Computed values

Task: estimate the AM05 result for In8P3As4Sb in Pm.
Answer: average volume per atom 28.1 Å3/atom

Q: What does DFT-PBEsol give for ScCu2GaO4 in P-3m1 (+1.5% biaxial strain in the (0001) plane)?
A: The average volume per atom is 12.1 Å3/atom.

Task: estimate the MACE-MPA-0 (machine-learned potential) result for orthorhombic Ga2Te3 in Imm2.
Answer: average volume per atom 32.6 Å3/atom

Task: estimate the PET-OMAD-S+D3(BJ) (machine-learned potential) result for monoclinic Ca4P2ClBr in P2/m.
Answer: average volume per atom 24.0 Å3/atom